First-principles data

- amorphous In-Ga-Zn-O (In:Ga:Zn = 1:3:2), Ga atom (bonded to 4 O; 3.85 Å from the defect) at an O vacancy with one H 3.9 Å away (charge -1; as H on metal; the missing O was bonded to 2 Ga and 1 Zn; the metals nearest to the vacant site are Zn at 1.2 Å, Ga at 1.8 Å, Ga at 2.2 Å, Zn at 3.1 Å and Zn at 3.6 Å): LAK on r2SCAN geometries (remark: such values missed their lab check; a learned potential made the glass; metals trap two of the electrons, and in HSE06 such forms are almost never as stable as charge +1; includes a lasting rearrangement of the glass) ⁷¹Ga quadrupole coupling constant (C_Q) -22.9 MHz
- bare C54-TiSi2(001), surface Si atom (bonded to 2 Si and 4 Ti, and to Si of the adsorbate; 0.1 Å above the adsorbate-free surface's top heavy atom) beside reacted SiMe2Cl2 (split into C2H6ClSi (on Si and Ti) and Cl (on Ti)), coverage 0.64 per nm²: PBEsol ΔSCF on r2SCAN+rVV10 geometries (remark: its lab check passed, but had no case like this; the thin slab distorts; the surface is metastable, as it has a lower form; other products may be lower) binding energy of the Si 2p3/2 photoemission line (zero at the Fermi level, calibrated using one measured line) 99.38 eV, Si 2p3/2 relative binding energy (substrate line set to zero) 0.22 eV
- amorphous In-Ga-Zn-O (In:Ga:Zn = 3:2:1), non-defective: r2SCAN ΔSCF (remark: such values missed their lab check; a learned potential made the glass) change in mean BE difference (O 1s minus In 3d) relative to crystalline In2O3, upper extreme of 8 quenched samples 0.18 eV, run-to-run scatter (1σ, 8 melt-quench runs) of the change in average ΔE_B(O 1s − In 3d) 0.06 eV, shift of the mean BE(O 1s) − BE(Zn 2p) versus crystalline ZnO, averaged over 8 quenched samples -0.34 eV, Δ⟨BE(O 1s) − BE(Zn 2p)⟩ vs crystalline ZnO, min over 8 quenched samples -0.42 eV, change in mean BE difference (O 1s minus Zn 2p) relative to crystalline ZnO, upper extreme of 8 quenched samples -0.25 eV, run-to-run scatter (1σ, 8 melt-quench runs) of the change in average ΔE_B(O 1s − Zn 2p) 0.06 eV
- α-Al2O3 [R-3c], Ca_Al–C_O pair, charge 0, spin 1/2, about C1 symmetry, nucleus: O with 1 C at 1.51 Å and 3 Al at 1.86 to 2.20 Å, 1.51 Å from the atom with the most spin: r2SCAN on HSE06 geometries (remark: this charge is never the stable one; in a test radical the isotropic part was over 25% off the all-electron value) a_iso(¹⁷O) -16.4 MHz, ¹⁷O dipolar hyperfine coupling T (A∥ = a_iso + 2T) -10.1 MHz